First-principles data

1. [Ni(C6H15NO3)(H2O)2]²⁺ dissolved in water, octahedral, triplet, ligand bound by 3 alcohol OH and 1 amine N, protonated at coordinated alcohol O ×3; ligand, in any protonation state: triethanolamine: B3LYP-D4/C-PCM with 12 explicit outer waters mean bond length from Ni to the ligand's alcohol OH 2.108 Å, average Ni–N(amino) bond distance 2.099 angstrom, d_avg(Ni–OH₂) 2.091 angstrom, number of H-bonds donated to outer-shell waters 7, number of hydrogen bonds accepted from outer-sphere water molecules 2